First-principles data

scalar-relativistic ωB97M-V run on two-atom system of uncharged Ba and Os in free space, lowest electronic state found, relative to the separate atoms (remark: not checked against measurements; lacks spin-orbit coupling, which matters here) finished: interaction energy (1.2 Å apart) = 128.1 eV, interaction energy (1.3 Å apart) = 79.96 eV, interaction energy (1.4 Å apart) = 49.47 eV, interaction energy (1.5 Å apart) = 30.00 eV, interaction energy (1.6 Å apart) = 17.55 eV, interaction energy (1.8 Å apart) = 4.851 eV